Calculations on a shorted capacitor of polar (Pca21) ZrO2 (111) between Ru(0001) electrodes (6 cation planes thick, hcp Ru strained to fit the film, abrupt single-domain model, polarization counted from cubic fluorite, with 1/2 F added for each outermost cation at its top interface, polarized toward the top interface) with LDA on r²SCAN+rVV10 geometries (remark: the same calculation in HSE06 missed its lab check; rough, as the potential in the film isn't linear; the film became distorted at an interface) yield an electron SBH at the interface on the tail side of the polarization vector of 1.44 eV, an electron injection barrier at the electrode to which the polarization points of 1.62 eV, a hole SBH at the interface on the tail side of the polarization vector of 2.42 eV and a hole injection barrier at the electrode to which the polarization points of 2.24 eV.
With PBEsol on HSE06 geometries, we obtain for the La_Hf–Sn_Hf center in monoclinic hafnium dioxide [P2₁/c] (charge 0, spin 1/2, about C1 symmetry, nucleus: Hf with 7 O at 2.00 to 2.34 Å, 2.17 Å from the atom with the most spin) (remark: the isotropic part lacks core polarization) a ¹⁷⁷Hf isotropic hyperfine parameter a_iso of -15.5 MHz and a ¹⁷⁷Hf anisotropic hyperfine parameter b (A∥ = a + 2b) of -0.71 MHz.
With hybrid DFT (HSE06), we obtain for the Mg_B–N_B center in h-boron nitride [P6₃/mmc] (at the measured lattice, charge 0, spin 1/2, about C1 symmetry, nucleus: N with 1 N at 1.41 Å and 2 B at 1.46 to 1.54 Å, 1.41 Å from the atom with the most spin) a ¹⁴N isotropic hyperfine coupling constant of -0.37 MHz, a dipolar hyperfine coupling T of ¹⁴N (A∥ = A_iso + 2T) of 4.14 MHz, an e²Qq/h (¹⁴N) of 5.59 MHz, an EFG asymmetry parameter η of 0.26, a Voronoi atomic spin population ρ of 0.063 electrons and a p-projected spin magnetization within the atom's PAW sphere of 0.033 electrons.
Calculations on a C atom (bonded to H, 2 C and Sc; C-C 1.41 Å, C-Sc 2.49 Å; one of 10 alike) of intact adsorbed ScCp3 on low-cristobalite SiO₂ (101) facet terminated by single silanols at 4.9/nm² (areal coverage of 0.61 per square nanometer) with HSE06 ΔSCF on r²SCAN+rVV10 geometries (remark: not checked against measurements; partly dissociated, with a bond stretched by over 18%) yield a core-level C 1s binding-energy shift (relative to C bonded to H, 2 C and Sc in gaseous ScCp3) of -0.28 eV.
Calculations on the Sn_Ga–V_As center in zinc blende gallium(III) arsenide (charge 0, atom: Ga with 3 As at 2.48 to 2.70 Å and 1 Ga at 2.78 Å, 2.0 Å from the defect) with HSE06 ΔSCF on r²SCAN geometries (remark: such values missed their lab check, which had only other elements; one k-point can split like atoms by about 0.3 eV) yield an EB(Ga 2p) − EB(Ga 2p, perfect crystal) of -0.21 eV.
Calculations on an H atom (of a hydroxyl; nearest O at 0.994 and 1.69 Å; its O has Ga at 1.88 Å (which has 5 O), Zn at 2.02 Å (4 O)) at interstitial H (charge +1; as a hydroxyl; nearest metals Zn at 2.2 Å, Ga at 2.3 Å, Zn at 2.4 Å, Zn at 2.6 Å and Ga at 2.6 Å) in a-Ga-Zn-O (cation ratio Ga:Zn = 1:1) with LAK on r²SCAN geometries (remark: such values missed their lab check, which had only other elements; a learned potential made the glass) yield a quadrupolar coupling C_Q(²H) of 0.201 MHz and an EFG asymmetry parameter η of 0.10.
With r²SCAN+rVV10, we obtain for Ir(100) slab, initially bare, with Br surface coverage of 6.8 atoms per square nanometre (cell area 1.18 nm²) (remark: from a provisional projection) an average back-bond ICOHP to Ir before surface modification (bonds that stay intact, surface Ir that receives 1 added Br) of -1.62 eV and a mean ICOHP of the intact Ir–Ir back bonds after modification, for surface Ir bonded to 1 added Br of -1.54 eV.
Calculations on the reaction Ru(C2H5)(Cp)* → Ru(C2H5)* + (Cp)* on Ru(10-11) with r²SCAN+rVV10//rev-vdW-DF2 (remark: the same calculation in rev-vdW-DF2 missed its lab check; an adsorbate's ring lies on the surface, and has nearly left its metal; the barrier may be too low, as DFT didn't follow the whole path) yield an activation energy (Ea) relative to the adsorbed reactant state of 0.12 eV.
With hybrid DFT (HSE06), we obtain for the Hf_Al–Y_Al center in wurtzite aluminum nitride (charge -1, spin 1, about Cs symmetry, nucleus: Hf with 5 N at 2.08 to 2.85 Å, part of the defect and with the most spin) (remark: hardly checked against measurements for such a metal; the orbital term is left out, and may be large; the isotropic part lacks core polarization) a ¹⁷⁷Hf isotropic hyperfine parameter a_iso of 63.7 MHz and a ¹⁷⁷Hf anisotropic hyperfine parameter b (A∥ = a + 2b) of -7.60 MHz.
Calculations on SiF₃CH₃ adsorbed at the Si-terminated ZrSi₂(021) surface, indexed with c < a < b with rev-vdW-DF2 (remark: this method missed its lab check on binding energies) yield an adsorption Gibbs free energy ΔG_ads(T, p) at T = 200 °C and p = 10 Pa, harmonic approximation of 0.85 eV, an adsorption Gibbs free energy ΔG_ads(T, p) at T = 300 °C and p = 10 Pa, harmonic approximation of 1.07 eV and an adsorption Gibbs free energy ΔG_ads(T, p) at T = 400 °C and p = 10 Pa, harmonic approximation of 1.29 eV.
Calculations on the gas-phase ligand exchange InCl3 + Si(CH3)3(N(CH3)2) → In(N(CH3)2)Cl2 + SiCl(CH3)3 with ωB97X-D3(BJ) yield a distance between the newly bonded In and N atoms in the first product of 1.98 Å, an In-N Mayer BO (bond formed, product 1) of 1.10, a q_In (Hirshfeld, product 1) of 0.66 e, a r_Si–Cl (new bond in product 2) of 2.08 Å, a Si–Cl Mayer bond order in the second product (new bond) of 1.09 and a charge on the silicon centre in the second product by Hirshfeld partitioning of 0.39 e.
Calculations on the reaction O-H* + Ti(NMe2)4 → O-Ti(NMe2)3* + HNMe2 (first ligand exchange) on hydroxylated monoclinic ZrO2(001), with 7.5 bridging OH per nm² (1.07 nm² cell) with r²SCAN+rVV10 (remark: this method missed its lab check on barriers; no saddle was found; the barrier from the intact adsorbed state is unknown) yield an activation barrier from the start of the path of 0.00 eV.
Calculations on gaseous MeOCH2CH2OMe (name: 1,2-dimethoxyethane) with binary-encounter-Bethe (BEB) theory on Hartree-Fock orbitals with an ωB97M-V threshold (remark: not checked against measurements) yield a Maxwellian electron-impact ionization rate coefficient at Te = 2 eV of 1.7e-16 m³/s and a Maxwellian electron-impact ionization rate coefficient at Te = 3 eV of 1.7e-15 m³/s.
Calculations on an ordered alloy with S substituting for 1 of 16 Ge atoms in germanium [Fd3̄m] (charge-neutral Ge₁₅S cell with R3m symmetry, under [111] uniaxial tensile stress, remaining stresses zero) with DFT (r2SCAN) yield a length of the most stretched Ge–S bond at 0% tensile strain of 2.532 Å, a length of the most stretched Ge–S bond at 1% tensile strain of 2.566 Å, a length of the most stretched Ge–S bond at 2.5% tensile strain of 2.665 Å, a length of the most stretched Ge–S bond at 5% tensile strain of 2.830 Å, a length of the most stretched Ge–S bond at 7.5% tensile strain of 2.961 Å and a length of the most stretched Ge–S bond at 10% tensile strain of 3.084 Å.
With r²SCAN on rescaled PBEsol geometries, we obtain for a self-supporting film (orientation (110), thickness 1.84 nm) of cobalt [Fm3̄m] (15-layer slab at 300 K, current in the [11̄0] direction) (remark: not checked against measurements; a lower magnetic state may have been missed) a ballistic conductance divided by width (Gb/W) of 28.4 G₀/nm, a specific ballistic conductance Gb/A of 1.18 ×10¹⁵ S/m², a bulk-normalized ballistic conductance per area of 0.909, a ratio of electrical conductivity to that of the bulk for a common constant relaxation time of 0.901 and a majority-spin fraction of the ballistic conductance of 50 %.
With r²SCAN+rVV10, we obtain for the reaction O-InEt2* + H2O → O-InEt(OH)* + C2H6 (co-reactant's ligand exchange; following O-H* + InEt3 → O-InEt2* + C2H6; the grafted In is bonded to two O of the surface) on a-InGaZnO₄ (6.9 OH/nm²) (simulation cell of area 1.16 nm²) (remark: not checked against measurements; one patch of a glass that a learned potential made; other bonds change too) an energy of the separated products relative to the separated reactants of -0.65 eV, a ΔE (separated reactants → adsorbed products, before desorption) of -1.05 eV and a gaseous product desorption energy of 0.40 eV.
With hybrid DFT (HSE06), we obtain for Ag on Zn's site next to F on O's site in wurtzite ZnO [P63mc] (in its lowest form at each charge) (remark: not checked against measurements) a V_rel (q = +1, EF = VBM) of 11.3 Å^3, a relaxation volume ΔV_rel of the +1 charge state, Fermi energy at the conduction band edge of 13.9 Å^3, a linear strain dependence of the formation energy under in-plane biaxial tension on (001), defect charge +1, Fermi level pinned at the valence band edge of -187 meV/%, a dE_f/dε for uniaxial stress ∥ [100] (ε > 0 in tension, q = +1, EF = E_VBM, min. over orientations) of -80 meV/% and a maximum strain derivative of the defect formation energy over orientations, uniaxial tension along [100], charge state +1, Fermi level at the VBM of -39 meV/%.
With r²SCAN on HSE06 geometries, we obtain for the Ta_Ga defect in β-gallia (charge +1, spin 1/2, on the Ga site with 6 O at a mean 2.00 Å, about Cs symmetry, nucleus: O with 2 Ga at 1.85 to 1.97 Å and 1 Ta at 2.01 Å, 2.01 Å from the atom with the most spin, mean of 2 alike) (remark: sensitive to the k-mesh; the sign means little, as η is near 1) a nuclear quadrupole coupling constant of ¹⁷O of -3.08 MHz.
Calculations on the La_Ga defect in wurtzite gallium(III) nitride [P6₃mc] (defect charge +1, spin moment 1 μB, n_def = 1×10²⁰ cm⁻³, scattering by free carriers excluded, direction-averaged) with HSE06 (partly with r²SCAN force constants) + T-matrix and Boltzmann transport (remark: the same calculation in r2SCAN missed its lab check on dopants that give free carriers; the defect's scattering is probably a little low; leaves out scattering by the defect's spin or reorientation; rough, as its electronic state depends on the k-points) yield a lattice contribution to the thermal conductivity at 200 K of 96.6 W/(m·K), a lattice contribution to the thermal conductivity at 400 K of 62.2 W/(m·K) and a lattice contribution to the thermal conductivity at 600 K of 48.0 W/(m·K).
With r²SCAN with half a core hole, we obtain for an O atom (neighbours Zn at 2.04 Å (which has 4 O), In at 2.06 Å (4 O), In at 2.13 Å (4 O); 1.87 Å from the defect) at an O vacancy (charge +2; the missing O was bonded to 4 In; nearest metals In at 2.1 Å, In at 2.2 Å, In at 2.4 Å, In at 2.8 Å and Zn at 3.0 Å) in a-In-Zn-O (cation ratio In:Zn = 1:2) (1 eV line broadening, absolute energy scale set by the measured peak of ZnO) (remark: not checked against measurements; a learned potential made the glass; includes a lasting rearrangement of the glass) an O K-edge absorption cross section at the 1st of 2 peaks of 1.09 Mb and a peak absorption cross section at the oxygen K edge (2nd peak out of 2) of 1.01 Mb.
Calculations on the reaction MoH2Cp2* → MoH2(Cp)* + (Cp)* on Mo(321) precovered with 1.8 (Cp) per nm² (A = 1.67 nm²) with rev-vdW-DF2 (remark: this method missed its lab check on clean surfaces' barriers; the barrier may be far too high, as the path may not begin at the reactant's lowest pose) yield a TS energy shift, covered minus clean surface, gas-referenced of 1.70 eV.
Calculations on the band of the bend of SiH bonded to three Si (2 modes per cell) at the reacting site before the step Br* + H* → HBr(g) (at the two atoms of one dimer (Si-Br and Si-H)) on otherwise bare Si(001)-2×1 (simulation cell of 2.4 nm²) with r²SCAN+rVV10 (remark: not checked against measurements) yield an IR intensity per cell with the field normal to the surface of 0.0 km/mol.
Calculations on a free-standing (101̄0)-cut membrane of corundum-structured Al₂O₃ (R3̄c) comprising 12 cationic layers (indexed with a = 4.8 Å, b = 4.8 Å, c = 13.0 Å, 2 × (3 O → 2 N) per face per 62 Å² cell) with LDA on r²SCAN+rVV10 geometries (remark: not checked against measurements) yield a surface formation energy (mean of both faces, relative to the crystal and free NH3 and H2O at 0 K) of 5.8 J/m², an energy of formation from bulk α-phase (corundum, R3̄c), free NH₃ and free H₂O at 0 K of 922.0 meV per cation, a substitution energy relative to the bare film per 3 O replaced with 2 N, with NH₃ as reactant and H₂O as product (negative if favourable) of 6.073 eV and a size of the vacuum-level shift from one face to the other of 0.00 eV.
Calculations on the gas-phase ligand exchange Ir(acac)(CO)2 + AlH(CH3)2 → IrH(CO)2 + Al(acac)(CH3)2 (acac: acetylacetonate) with ωB97X-D3(BJ) yield a TS entropy at 298 K and 1 bar relative to separated reactants (singlet pathway, step 1 of 2) of -193.8 J/(mol K) and a vibrational zero-point term in H(TS) − H(separated reactants) for elementary step 1 of 2 along the singlet route of 5.8 kJ/mol.